As3BGaIn (space group Imm2), C-for-As substitution (next to 2 B), sublattice concentration 1/15 / r2SCAN / substitution energy E_sub: 1.98 eV